{"formula": "aqueous-phase conversion of [La(H₂O)₉]³⁺ to [LaF(H₂O)₈]²⁺ by coordination of F⁻ and loss of H₂O", "xc": "ωB97M-V/SMD//B3LYP-D4 with no outer waters", "remark": "this method missed its lab check; the method's mean absolute error on like measurements is 8.1 log units", "log K for binding at 25 °C": 14.3, "standard reaction Gibbs energy at 25 °C [kJ/mol]": -81.6}
{"formula": "aqueous complexation reaction [Cu(H₂O)₄]⁺ + Br⁻ = [CuBr(H₂O)₃]⁰ + H₂O", "xc": "r²SCAN-D4/SMD//B3LYP-D4 with no outer waters", "remark": "the same calculation in ωB97M-V/SMD missed its lab check; the method's mean absolute error on like measurements is 8.8 log units", "log K for binding at 25 °C": 11.2}
{"formula": "[Ga(H₂O)₆]³⁺(aq) + C₄H₅NO₄²⁻(aq) ⇌ [Ga(C₄H₅NO₄)(H₂O)₃]⁺(aq) + 3 H₂O", "case": "ligand, in any protonation state: iminodiacetate", "xc": "r²SCAN-D4/SMD//B3LYP-D4 with 12 explicit outer waters", "remark": "the same calculation in ωB97M-V/SMD missed its lab check; the method's mean absolute error on like measurements is 1.9 log units; a structure keeps a stray imaginary mode", "log K for binding at 25 °C": 18.3}
{"formula": "conversion of [Zn(H₂O)₆]²⁺ to the neutral complex [Zn(HPO₄)(H₂O)₅] in aqueous solution by uptake of HPO₄²⁻ and loss of H₂O", "case": "ligand, in any protonation state: phosphate", "xc": "ωB97M-V/SMD//B3LYP-D4 with 12 explicit outer waters plus a DLPNO-CCSD(T) correction found without them", "remark": "the same calculation in ωB97M-V/SMD missed its lab check; the method's mean absolute error on like measurements is 2.3 log units", "log K for binding at 25 °C": 5.7}
{"formula": "the aqueous equilibrium [Pb(NH2OH)(H2O)5]²⁺ + NH2OH ⇌ [Pb(NH2OH)2(H2O)3]²⁺ + 2 H2O", "case": "ligand, in any protonation state: hydroxylamine", "xc": "LC-ωPBE-D3(BJ)/SMD//B3LYP-D4 with no outer waters", "remark": "the same calculation in ωB97M-V/SMD missed its lab check; the method's mean absolute error on like measurements is 8.8 log units", "log K for binding at 25 °C": 4.3}
{"formula": "the aqueous equilibrium [GeF3]⁻ + F⁻ ⇌ [GeF4]²⁻", "xc": "ωB97M-V/C-PCM//B3LYP-D4 with no outer waters", "remark": "the same calculation in ωB97M-V/SMD missed its lab check", "log K for binding at 25 °C": -3.9}
{"formula": "aqueous complexation reaction [CoCl(H₂O)₅]⁺ + Cl⁻ = [CoCl₂(H₂O)₄]⁰ + H₂O", "xc": "PBE0-D3(BJ)/SMD//B3LYP-D4 with no outer waters", "remark": "the same calculation in ωB97M-V/SMD missed its lab check; the method's mean absolute error on like measurements is 8.8 log units", "log K for binding at 25 °C": 6.8}
{"formula": "aqueous equilibrium [Ag(CN)(H2O)2] + CN⁻ ⇌ [Ag(CN)2]⁻ + 2 H2O", "case": "ligand, in any protonation state: cyanide", "xc": "DLPNO-CCSD(T)/CBS//B3LYP-D4 plus ωB97M-V/SMD solvation with no outer waters", "remark": "the same calculation in ωB97M-V/SMD missed its lab check; the method's mean absolute error on like measurements is 9.5 log units", "log K for binding at 25 °C": 17.8}
{"formula": "complexation reaction [PbF(H₂O)₃]⁺ + F⁻ → [PbF₂(H₂O)] + 2 H₂O in water", "xc": "r²SCAN-D4/SMD//B3LYP-D4 with 12 explicit outer waters", "remark": "the same calculation in ωB97M-V/SMD missed its lab check; the method's mean absolute error on like measurements is 1.9 log units", "log K for binding at 25 °C": 0.2}
{"formula": "aqueous complexation reaction [Fe(NH₃)₅(H₂O)]2+ + NH₃ = [Fe(NH₃)₆]2+ + H₂O", "xc": "PBE0-D3(BJ)/SMD//B3LYP-D4 with 12 explicit outer waters", "remark": "the same calculation in ωB97M-V/SMD missed its lab check; the method's mean absolute error on like measurements is 2.2 log units", "log K for binding at 25 °C": 2.4}
{"formula": "ligand exchange reaction [Fe(H₂O)₆]³⁺ + C₂H₃O₂⁻ → [Fe(C₂H₃O₂)(H₂O)₅]²⁺ + H₂O in water", "case": "ligand, in any protonation state: acetate", "xc": "PBE0-D3(BJ)/SMD//B3LYP-D4 with 12 explicit outer waters", "remark": "the same calculation in ωB97M-V/SMD missed its lab check; the method's mean absolute error on like measurements is 2.2 log units", "log K for binding at 25 °C": 4.0}
{"formula": "complexation reaction [Fe(C₂H₉N₂)(OH)(H₂O)₄]³⁺ + C₂H₈N₂ = [Fe(C₂H₈N₂)₂(H₂O)₂]³⁺ + 3 H₂O in water", "case": "ligand, in any protonation state: ethylenediamine", "xc": "r²SCAN-D4/SMD//B3LYP-D4 with no outer waters", "remark": "the same calculation in ωB97M-V/SMD missed its lab check; the method's mean absolute error on like measurements is 8.8 log units", "log K for binding at 25 °C": 9.9}
{"formula": "ligand exchange reaction [Ru(H₂O)₆]³⁺ + CH₂N₅⁻ → [Ru(CH₃N₅)(OH)(H₂O)₄]²⁺ + H₂O in water", "case": "ligand, in any protonation state: 5-aminotetrazolate", "xc": "r²SCAN-D4/SMD//B3LYP-D4 with no outer waters", "remark": "the same calculation in ωB97M-V/SMD missed its lab check; the method's mean absolute error on like measurements is 8.8 log units", "log K for binding at 25 °C": 25.7}
{"formula": "complexation equilibrium [YF(H₂O)₇]²⁺ + F⁻ ⇌ [YF₂(H₂O)₆]⁺ + H₂O in water", "xc": "ωB97M-V/SMD//B3LYP-D4 with no outer waters", "remark": "this method missed its lab check; the method's mean absolute error on like measurements is 8.1 log units", "log K for binding at 25 °C": 15.5, "standard reaction Gibbs energy at 25 °C [kJ/mol]": -88.3}
{"formula": "displacement of 2 H₂O from [Co(H₂O)₆]²⁺(aq) by C₃H₆NO₂⁻(aq) to form [Co(C₃H₆NO₂)(H₂O)₄]⁺(aq)", "case": "ligand, in any protonation state: L-alaninate", "xc": "r²SCAN-D4/SMD//B3LYP-D4 with 12 explicit outer waters", "remark": "the same calculation in ωB97M-V/SMD missed its lab check; the method's mean absolute error on like measurements is 1.9 log units", "log K for binding at 25 °C": 7.9}
{"formula": "ligand exchange reaction [Au(H₂O)₄]³⁺ + C₅H₇O₂⁻ → [Au(C₅H₇O₂)(H₂O)₃]²⁺ + H₂O in water", "case": "ligand, in any protonation state: acetylacetonate", "xc": "ωB97M-V/SMD//B3LYP-D4 with no outer waters", "remark": "this method missed its lab check; the method's mean absolute error on like measurements is 8.1 log units; a structure keeps a stray imaginary mode", "log K for binding at 25 °C": 48.1, "standard reaction Gibbs energy at 25 °C [kJ/mol]": -274.4}
{"formula": "the aqueous equilibrium [Bi(H2O)8]³⁺ + H3SiO4⁻ ⇌ [Bi(H3SiO4)(H2O)7]²⁺ + H2O", "case": "ligand, in any protonation state: silicate", "xc": "ωB97M-V/SMD//B3LYP-D4 with no outer waters", "remark": "this method missed its lab check; the method's mean absolute error on like measurements is 8.1 log units", "log K for binding at 25 °C": 16.2, "standard reaction Gibbs energy at 25 °C [kJ/mol]": -92.7}
{"formula": "formation of [Ni(C₂H₈N₂)(H₂O)₄]²⁺ from [Ni(H₂O)₆]²⁺ and C₂H₈N₂ with release of 2 H₂O in aqueous solution", "case": "ligand, in any protonation state: ethylenediamine", "xc": "ωB97M-V/C-PCM//B3LYP-D4 with no outer waters", "remark": "the same calculation in ωB97M-V/SMD missed its lab check", "log K for binding at 25 °C": 16.5}
{"formula": "the aqueous equilibrium [ScF2(H2O)4]⁺ + F⁻ ⇌ [ScF3(H2O)3] + H2O", "xc": "ωB97M-V/SMD//B3LYP-D4 with 12 explicit outer waters", "remark": "this method missed its lab check; the method's mean absolute error on like measurements is 1.8 log units", "log K for binding at 25 °C": 1.4, "standard reaction Gibbs energy at 25 °C [kJ/mol]": -8.2}
{"formula": "reaction [Fe(H₂O)₆]³⁺ + C₃H₃NS ⇌ [Fe(C₃H₃NS)(H₂O)₅]³⁺ + H₂O in aqueous solution", "case": "ligand, in any protonation state: thiazole", "xc": "ωB97M-V/SMD//B3LYP-D4 with no outer waters", "remark": "this method missed its lab check; the method's mean absolute error on like measurements is 8.1 log units", "log K for binding at 25 °C": 1.4, "standard reaction Gibbs energy at 25 °C [kJ/mol]": -7.7}
{"formula": "aqueous complexation reaction [Hg(H₂O)₆]2+ + C₂H₃N₃ = [Hg(C₂H₃N₃)(H₂O)₅]2+ + H₂O", "case": "ligand, in any protonation state: 1,2,4-triazole", "xc": "DLPNO-CCSD(T)/CBS//B3LYP-D4 plus ωB97M-V/SMD solvation with no outer waters", "remark": "the same calculation in ωB97M-V/SMD missed its lab check; the method's mean absolute error on like measurements is 9.5 log units", "log K for binding at 25 °C": 4.3}
{"formula": "reaction [Fe(H₂O)₆]³⁺ + C₂H₃N₃ ⇌ [Fe(C₂H₃N₃)(H₂O)₅]³⁺ + H₂O in aqueous solution", "case": "ligand, in any protonation state: 1,2,4-triazole", "xc": "ωB97M-V/SMD//B3LYP-D4 with 12 explicit outer waters", "remark": "this method missed its lab check; the method's mean absolute error on like measurements is 1.8 log units", "log K for binding at 25 °C": -0.1, "standard reaction Gibbs energy at 25 °C [kJ/mol]": 0.8}
{"formula": "aqueous-phase complexation of [ScF₄(H₂O)₂]⁻ with F⁻ yielding [ScF₅(H₂O)]²⁻ and H₂O", "xc": "r²SCAN-D4/SMD//B3LYP-D4 with no outer waters", "remark": "the same calculation in ωB97M-V/SMD missed its lab check; the method's mean absolute error on like measurements is 8.8 log units", "log K for binding at 25 °C": 11.1}
{"formula": "the aqueous equilibrium [In(NH3)4(H2O)2]³⁺ + NH3 ⇌ [In(NH3)5(H2O)]³⁺ + H2O", "xc": "PBE0-D3(BJ)/SMD//B3LYP-D4 with 12 explicit outer waters", "remark": "the same calculation in ωB97M-V/SMD missed its lab check; the method's mean absolute error on like measurements is 2.2 log units", "log K for binding at 25 °C": 3.3}